r2SCAN meta-GGA predicts that tetragonal Cs₂NbO₃F [I4mm] has a volume of 18.5 Å³ per atom.